Calculated properties

| Formula | System | Method | Remark | log10(net TOF / s⁻¹) at 150 °C, without competing reactions | log10(net TOF / s⁻¹) at 250 °C, without competing reactions | log10(net TOF / s⁻¹) at 350 °C, without competing reactions | log10(net TOF / s⁻¹) at 450 °C, without competing reactions |
|---|---|---|---|---|---|---|---|
| amorphous SiO2 with 4.1 OH per nm² | reaction AsH3 → AsH2* + H* (with the H going to the surface's O, opening one of the surface's Si-O bonds), 1.45 nm² cell, gas at 10 Pa | transition-state theory on optB88-vdW//r2SCAN+rVV10 | r2SCAN+rVV10 missed its lab check on sticking probabilities; one patch of a glass that a learned potential made; the product can fall back, so it assumes a further step that takes 1 s; the slab has a lower form | -20.2 | -18.2 | -17.0 | -16.1 |